{"compound": "Co9Cr2Ti", "space_group": "No. 123", "method": "MACE-MPA-0 (machine-learned potential)", "enthalpy of formation [eV atom⁻¹]": -0.1}
{"compound": "Cs2KRbSe6", "space_group": "No. 8", "method": "PET-OMAD-S (machine-learned potential)", "enthalpy of formation [eV atom⁻¹]": -0.8}
{"compound": "Ba2CdSb2", "space_group": "No. 36", "method": "PBEsol", "enthalpy of formation [eV atom⁻¹]": -0.9}
{"compound": "FeNZr2", "space_group": "No. 194", "method": "TM", "enthalpy of formation [eV atom⁻¹]": -0.8}
{"compound": "Ta4Rh4As3P", "space_group": "Pm", "method": "PET-OMat-S (machine-learned potential)", "enthalpy of formation [eV atom⁻¹]": -0.6}
{"compound": "WSnTe4", "space_group": "Cm", "method": "r2SCAN+rVV10", "enthalpy of formation [eV atom⁻¹]": 0.1}
{"compound": "O12RuY6", "space_group": "No. 148", "method": "LDA", "remark": "doubtful: it includes the strain energy of another functional's geometry", "enthalpy of formation [eV atom⁻¹]": -3.4}
{"compound": "Ni2PtSi4Ti", "space_group": "No. 6", "method": "WC", "enthalpy of formation [eV atom⁻¹]": -0.5}
{"compound": "Br4GePb", "space_group": "No. 5", "method": "r2SCAN+rVV10", "enthalpy of formation [eV atom⁻¹]": -1.0}
{"compound": "InN2Y3", "space_group": "No. 194", "method": "PET-MAD-S 1.6 (machine-learned potential)", "enthalpy of formation [eV atom⁻¹]": -1.5}
{"compound": "TaWB", "space_group": "P4/mbm", "method": "LDA", "enthalpy of formation [eV atom⁻¹]": -0.5}
{"compound": "Sr3Mg2Ag2Sb4", "space_group": "P-3m1", "method": "BLYP", "remark": "doubtful: it includes the strain energy of another functional's geometry", "enthalpy of formation [eV atom⁻¹]": -0.8}
{"compound": "WMg6", "space_group": "Fm-3m", "method": "r²SCAN", "enthalpy of formation [eV atom⁻¹]": 0.4}
{"compound": "LiMgPdSn", "space_group": "No. 111", "method": "rev-vdW-DF2", "remark": "doubtful: it includes the strain energy of another functional's geometry", "enthalpy of formation [eV atom⁻¹]": -0.4}
{"compound": "CdO6Pb3Zn2", "space_group": "No. 35", "method": "vdW-DF-cx", "remark": "doubtful: it includes the strain energy of another functional's geometry", "enthalpy of formation [eV atom⁻¹]": -1.1}
{"compound": "Ga3In2P2Sb3", "space_group": "No. 160", "method": "GAM", "remark": "doubtful: it includes the strain energy of another functional's geometry", "enthalpy of formation [eV atom⁻¹]": -0.1}